## amorphous HfO2 with 6.7 OH per nm², reaction [C5H13O2Si]* + MoCl5 → Cl* + [C5H13O2Si]MoCl4* at a full inhibitor layer of trimethoxy(propyl)silane (bound by Si(nPr)(OMe)3 + H* → SiC5H13O2* + CH4O; 2.5 per nm²), 1.19 nm² cell
HSE06-D3(BJ)//r2SCAN+rVV10 results
remark: not checked against measurements; its electronic state is in doubt; one patch of a glass that a learned potential made
reaction energy with the products still adsorbed, referenced to the separated reactants: 0.27 eV

## amorphous Si3N4 with 4.3 NH2 and 4.3 NH per nm², reaction [C2H3O2]* + MoCp2H2 → H* + [C2H3O2]MoH(C5H5)2 (MoCp2H2 = bis(cyclopentadienyl)dihydridomolybdenum) at a full inhibitor layer of acetic acid (bound by AcOH + NH2* → C2H3O2* + NH3; 4.3 per nm²), less one molecule per cell,, 1.16 nm² cell
r2SCAN+rVV10 results
remark: not checked against measurements; its edge-sharing tetrahedra may be unusually reactive; one patch of a glass that a learned potential made; the slab has a lower form
reaction energy with the products still adsorbed, referenced to the separated reactants: 0.42 eV
net reaction energy with reactants and products at infinite separation: 1.44 eV

## clean (0001) surface of ruthenium, reaction C4H11O3Si* + H2O → Si(nBu)(OH)3 + OH* at a full inhibitor layer of butyltrihydroxysilane (bound by Si(nBu)(OH)3 → SiC4H11O3* + ½ H2; 5.1 per nm²), 1.57 nm² supercell
r2SCAN+rVV10 results
remark: this method missed its lab check on layers' densities and losses
net reaction energy with reactants and products at infinite separation: 1.35 eV

## (2×1)-reconstructed Si(100) with each dimer capped by one NH2 and one H (NH2 groups all on the same side of the row), reaction N-H* + MoO2Cl2 → N-MoO2Cl* + HCl at a full inhibitor layer of butanethiol (bound by BuSH + NH2* → C4H9S* + NH3; 3.4 per nm²), less one molecule per cell,, 1.18 nm² supercell
optB88-vdW//r2SCAN+rVV10 results
remark: not checked against measurements
reaction energy with the products still adsorbed, referenced to the separated reactants: -0.15 eV
net reaction energy with reactants and products at infinite separation: 0.17 eV

## bare TiN(100), reaction [C2H5S2]* + Ru(EtCp)2 → EtCp* + [C2H5S2]Ru(EtCp)* (Ru(EtCp)2 = bis(ethylcyclopentadienyl)ruthenium) at a full inhibitor layer of 1,2-ethanedithiol (bound by ethanedithiol → C2H5S2* + ½ H2; 3.4 per nm²), less one molecule per cell,, 1.78 nm² cell
r2SCAN+rVV10 results
remark: not checked against measurements; other bonds change too; the reference layer relaxed to a lower form
reaction energy with the products still adsorbed, referenced to the separated reactants: 0.13 eV

## clean (110) surface of copper, reaction Ru(tmm)(CO)3 → Ru(CO)3* + tmm* (Ru(tmm)(CO)3 = tricarbonyl(trimethylenemethane)ruthenium), 1.08 nm² supercell
rev-vdW-DF2//r2SCAN+rVV10 results
remark: not checked against measurements
reaction energy before product desorption, relative to the separated reactants, with the surface annealed: -2.39 eV

## α-cristobalite SiO2(101) with 4.9 NH2 per nm², reaction N-H* + MoOCl4 → N-MoOCl3* + HCl, 1.63 nm² cell
HSE06-D3(BJ)//r2SCAN+rVV10 results
remark: not checked against measurements; the adsorbed by-product has given its proton to another atom; the slab has a lower form; the surface is metastable, as it has a lower form
reaction energy with the products still adsorbed, referenced to the separated reactants: -1.58 eV
product desorption energy: 1.03 eV

## hydroxylated monoclinic ZrO2(-111), with 4.5 bridging OH per nm², carrying the product of O-H* + Ru(cymene)(chd) → O-Ru(cymene)(chd·H)*, reaction Ru(cymene)(chd·H)* + H2 → Ru(chd·H)(H2)* + cymene (with the co-reactant's H-H bond parted), 1.33 nm² supercell
rev-vdW-DF2//r2SCAN+rVV10 results
remark: not checked against measurements
net reaction energy with reactants and products at infinite separation: 1.83 eV

## Ge(100)-(2×1), with one H on each dimer atom, reaction MoF6 → MoF5* + F*, 1.28 nm² cell
r2SCAN+rVV10 results
remark: not checked against measurements
reaction energy with the products still adsorbed, referenced to the separated reactants: 0.65 eV

## clean (110) surface of tungsten, reaction SiH3(NiPr2) → SiH2(NiPr2)* + H* (SiH3(NiPr2) = (diisopropylamino)silane) at a full inhibitor layer of butanethiol (bound by BuSH → C4H9S* + ½ H2; 6.1 per nm²), less one molecule per cell,, 1.48 nm² supercell
r2SCAN+rVV10 results
remark: not checked against measurements; the reference layer relaxed to a lower form
reaction energy with the products still adsorbed, referenced to the separated reactants: -0.17 eV

## amorphous Al2O3 surface bearing 7.2 OH groups per nm², reaction O-H* + MoO2(acac)2 → O-MoO2(acac)* + Hacac (MoO2(acac)2 = bis(acetylacetonato)dioxomolybdenum) at a full inhibitor layer of bis(dimethylamino)dimethylsilane (bound by SiMe2(NMe2)2 + H* → SiC4H12N* + C2H7N; 1.8 per nm²), 1.11 nm² supercell
ωB97M-V//r2SCAN+rVV10 results
remark: not checked against measurements; one patch of a glass that a learned potential made; the slab has a lower form
reaction energy with the products still adsorbed, referenced to the separated reactants: -1.19 eV
net reaction energy with reactants and products at infinite separation: -0.54 eV

## clean (110) surface of molybdenum, reaction [C4H9S]* + Si(NCO)4 → NCO* + [C4H9S]Si(NCO)3 at a full inhibitor layer of butanethiol (bound by BuSH → C4H9S* + ½ H2; 5.9 per nm²), 1.54 nm² supercell
r2SCAN+rVV10 results
remark: not checked against measurements
reaction energy with the products still adsorbed, referenced to the separated reactants: 0.94 eV
net reaction energy with reactants and products at infinite separation: 2.32 eV

## Si0.5Ge0.5(100)-(2×1), with one H on each dimer atom, reaction Ge-H* + SiH3Cl → Ge-SiH3* + HCl, 1.22 nm² cell
HSE06-D3(BJ)//r2SCAN+rVV10 results
remark: not checked against measurements; one random arrangement of the alloy
reaction energy with the products still adsorbed, referenced to the separated reactants: 0.13 eV
net reaction energy with reactants and products at infinite separation: 0.33 eV
product desorption energy: 0.20 eV

## amorphous MoO3 with 4.1 OH per nm² (a model of molybdenum's native oxide), reaction Ru(cymene)(chd) → Ru(cymene)* + chd (Ru(cymene)(chd) = (1,3-cyclohexadiene)(p-cymene)ruthenium), 1.46 nm² cell
optB88-vdW//r2SCAN+rVV10 results
remark: not checked against measurements; one patch of a glass that a learned potential made
net reaction energy with reactants and products at infinite separation: -0.86 eV

## amorphous TiO2 (4.1 OH/nm²) after O-H* + RuCpEt(CO)2 → O-Ru(C5H5)(CO)2* + C2H6, reaction Ru(C5H5)(CO)2* + H2 → RuH(CO)2* + CpH, 1.46 nm² supercell
HSE06-D3(BJ)//r2SCAN+rVV10 results
remark: not checked against measurements; one patch of a glass that a learned potential made
reaction energy with the products still adsorbed, referenced to the separated reactants: 0.56 eV

## 4H-SiC(0001), with one H on each top Si atom, reaction Ru(PhEt)(Et-chd) → Ru(PhEt)* + Et-chd (Ru(PhEt)(Et-chd) = (1-ethyl-1,4-cyclohexadiene)(ethylbenzene)ruthenium), 0.98 nm² cell
rev-vdW-DF2//r2SCAN+rVV10 results
remark: not checked against measurements; on the hexagonally stacked one of this polytype's two terraces
reaction energy with the products still adsorbed, referenced to the separated reactants: 0.24 eV
net reaction energy with reactants and products at infinite separation: 0.72 eV
product desorption energy: 0.47 eV

## hydroxylated hexagonal La2O3(0001), with 10.0 OH per nm², reaction [C4H9S]* + HfCl4 → Cl* + [C4H9S]HfCl3 at a full inhibitor layer of butanethiol (bound by BuSH + OH* → C4H9S* + H2O; 5.8 per nm²), 1.20 nm² cell
r2SCAN+rVV10 results
remark: not checked against measurements; other bonds change too; the slab has a lower form; the surface has many forms, and lower ones may exist
reaction energy with the products still adsorbed, referenced to the separated reactants: 1.76 eV
net reaction energy with reactants and products at infinite separation: 0.01 eV

## bare Co(0001), reaction HfCl4 → HfCl3* + Cl* at a full inhibitor layer of butylphosphonic acid (bound by BuPO3H2 → PC4H10O3* + ½ H2; 5.4 per nm²), less one molecule per cell,, 1.47 nm² cell
optB88-vdW//r2SCAN+rVV10 results
remark: not checked against measurements; the inhibitors move aside, over an unknown barrier
reaction energy with the products still adsorbed, referenced to the separated reactants: -0.65 eV

## bare cubic TaN(100), distorted, reaction Ru(dmbd)(CO)3 → RuC9H10O3* (in which its C bonds to the surface's N; Ru(dmbd)(CO)3 = tricarbonyl(2,3-dimethylbutadiene)ruthenium), 1.54 nm² supercell
RPBE//r2SCAN+rVV10 results
remark: not checked against measurements; a structure isn't fully relaxed; its electronic state is in doubt; the ideal slab's distortion is peculiar to this cell
reaction energy with the products still adsorbed, referenced to the separated reactants: -0.40 eV